The reaction GeH4(g) → GeH3* + H* (dissociative adsorption; GeH3 goes to the Ge atom and H to the Si atom) at the two atoms of one dimer (bare Si and bare Ge) on clean Si0.75Ge0.25(001)-2×1, strained to the lattice of Si (−1.0%) (2.36 nm² cell) was studied in HSE06-D3(BJ)//r²SCAN+rVV10 (remark: r2SCAN+rVV10 missed its lab check on barriers; one random arrangement of the alloy; other bonds change too), where its activation barrier (from the adsorbed state) equals 0.47 eV, its transition-state energy (relative to the separated reactants) equals -0.13 eV and its overall barrier (largest rise from any state to a later one) equals 0.47 eV.

The reaction Mo(CO)6 → Mo(CO)5* + CO on β-Si3N4(0001) with 6.0 × 10¹⁴ cm⁻² OH and 6.0 × 10¹⁴ cm⁻² NH (1.50 nm² cell) was studied in optB88-vdW//r²SCAN+rVV10 (remark: r2SCAN+rVV10 missed its lab check on barriers; the slab has a lower form), where its activation barrier (from the adsorbed state) equals 1.44 eV and its transition-state energy (relative to the separated reactants) equals 0.75 eV.

The reaction O-H* + Mo(C6H6)2 → O-Mo(C6H6)(C6H6·H)* at a full inhibitor layer of acetic acid (bound by AcOH + OH* → C2H3O2* + H2O; 3.4 per nm²) on amorphous SiO2 with 4.1 OH per 100 Å² of surface (1.45 nm² cell) was studied in HSE06-D3(BJ)//r²SCAN+rVV10 (remark: not checked against measurements; one patch of a glass that a learned potential made; the slab has a lower form), where its activation barrier (from the adsorbed state) equals 2.96 eV.

Within ωB97M-V//r²SCAN+rVV10 with a CCSD(T) cluster correction, the reaction Cl* + H* → HCl(g) (recombinative desorption; both atoms leave one Si atom) with both atoms from the first of two neighbouring top atoms that aren't dimerised (SiH-Cl and GeH-H) on otherwise H-saturated Si(001)(2×1) (2.36 nm² cell) (remark: r2SCAN+rVV10 missed its lab check on barriers) is found to have an activation barrier of 2.96 eV and a reverse barrier (from the adsorbed products) of 0.62 eV.

Within rev-vdW-DF2//r²SCAN+rVV10, the reaction SiH4(g) → SiH3* + H* (dissociative adsorption; SiH3 goes to the Ge atom and H to the Si atom) at the two atoms of one dimer (bare Si and bare Ge) on clean Si(001)-2×1 (2.36 nm² cell) (remark: r2SCAN+rVV10 missed its lab check on barriers) is found to have an activation barrier (from the adsorbed state) of 0.46 eV, a transition-state energy (relative to the separated reactants) of 0.03 eV, a reverse barrier of 1.70 eV and an overall barrier (largest rise from any state to a later one) of 0.46 eV.

Within RPBE//r²SCAN+rVV10, the reaction GeH3* → GeH2* + H* (decomposition of an adsorbed fragment; the group's H moves to a surface Si atom that is three or more bonds from its site, and its Ge atom bonds to a surface Si atom that is two bonds from its site) at the two atoms of one dimer (Si-GeH3 and Si-H) on otherwise pristine Si(001)-2×1 surface except for one C atom located just underneath the site (2.36 nm² cell) (remark: r2SCAN+rVV10 missed its lab check on barriers; other bonds change too) is found to have an activation barrier of 0.78 eV and a reverse barrier of 2.16 eV.

Within rev-vdW-DF2//r²SCAN+rVV10, the reaction Si(NCO)4 → Si(NCO)3* + NCO* on clean Mo(110) surface (1.12 nm² cell) (remark: r2SCAN+rVV10 missed its lab check on barriers) is found to have an activation barrier (from the adsorbed state) of 0.92 eV and a transition-state energy (relative to the separated reactants) of -3.75 eV.

The reaction [C2H5O]* + MoO2Cl2 → Cl* + [C2H5O]MoO2Cl at a full inhibitor layer of ethanol (bound by EtOH → C2H5O* + ½ H2; 6.7 per nm²) on TiN(100) (clean surface) (1.78 nm² cell) was studied in optB88-vdW//r²SCAN+rVV10 (remark: not checked against measurements; its electronic state is in doubt; the adsorbed precursor is ionized, so this holds only at about one per cell), where its activation barrier (from the adsorbed state) equals 1.72 eV.

Within HSE06-D3(BJ)//r²SCAN+rVV10, the reaction O-ZnEt* + N2O → O-Zn(OEt)* + N2 (oxidant's insertion; following O-H* + ZnEt2 → O-ZnEt* + C2H6; the grafted Zn is bonded to one O and one OH of the surface) on wurtzite-phase ZnO(0001) ALD starting surface with 5.6 bridging hydroxyls (OH) per nm² (1.08 nm² cell) (remark: not checked against measurements; a structure isn't fully relaxed; the polar slab has an unscreened field) is found to have an activation barrier (from the adsorbed state) of 1.96 eV, a transition-state energy (relative to the separated reactants) of 1.66 eV, a reverse barrier (from the adsorbed products) of 4.66 eV and an overall barrier (largest rise from any state to a later one, desorption included) of 1.96 eV.

Within r²SCAN+rVV10, the reaction Ge-H* + MoO2Cl2 → Ge-Cl* + MoHO2Cl (ligand's swap with surface hydrogen) on H-terminated Ge(100)-(2×1) with one H per dimer atom (1.28 nm² cell) (remark: not checked against measurements) is found to have an activation barrier (from the adsorbed state) of 0.89 eV, a transition-state energy (relative to the separated reactants) of 0.41 eV, a reverse barrier (from the adsorbed products) of 0.23 eV and an overall barrier (largest rise from any state to a later one, desorption included) of 1.17 eV.

The etch step *AlBr + *Br → AlBr2(g) (the Al is an adatom, and takes Br from the terrace) on (110) surface of RuAl with 1.0 terrace Br per nm² (1.00 nm² cell) was studied in rev-vdW-DF2//r²SCAN+rVV10 (remark: not checked against measurements; a higher saddle may lie on the way; its electronic state is in doubt; r2SCAN+rVV10's magnetism here may be an artefact), where its activation barrier equals 0.48 eV and its reverse barrier (from the adsorbed products) equals 0.04 eV.

The reaction HfCl3* → HfCl2* + Cl* (further dissociation; following HfCl4 → HfCl3* + Cl*; the grafted Hf is bonded to two O of the surface) on bare monoclinic HfO2(-111) (1.31 nm² cell) was studied in r²SCAN+rVV10 (remark: not checked against measurements), where its activation barrier (from the start of the path) equals 0.56 eV, its reverse barrier equals 0.11 eV and its overall barrier (largest rise from any state to a later one) equals 0.56 eV.